DFT results

Compound, Symmetry, Theory, Remark, Result
GaHf4Mo, P4/mcc, LDA, doubtful: it includes the strain energy of another functional's geometry, formation enthalpy -0.14 eV atom⁻¹
wurtzite InN, P63mc, r2SCAN, -, softest optical mode frequency at q = 0 (negative if unstable) 87.14 cm^-1